Calculated properties

r2SCAN meta-GGA run on monoclinic HfO2 (P21/c), Ir on Hf's site, charge -3 (remark: such values missed their lab check, which had only other elements; the frozen core may make Hf's shifts 10 to 20% too large) finished: ΔE_B(Hf 4f) w.r.t. perfect bulk (initial-state approx., 1 atom, 2.7 Å from defect center) = -0.80 eV, ΔE_B(Hf 4f) w.r.t. perfect bulk (initial-state approx., 1 atom, 2.9 Å from defect center) = -0.67 eV, ΔE_B(Hf 4f) w.r.t. perfect bulk (initial-state approx., 1 atom, 3.5 Å from defect center) = -0.55 eV, Hf 4f binding-energy shift from the defect-free crystal in the initial-state approximation (average of 2 atoms 3.6 Å from the defect center) = -0.75 eV, ΔE_B(Hf 4f) w.r.t. perfect bulk (initial-state approx., 1 atom, 4.2 Å from defect center) = -0.85 eV